Computed values

Compound, Symmetry, Case, Theory, Electron affinity [eV]
Mg2HgZn2Te5, Imm2, "(100) surface, 4.4 Å film", DFT-PBEsol, 3.27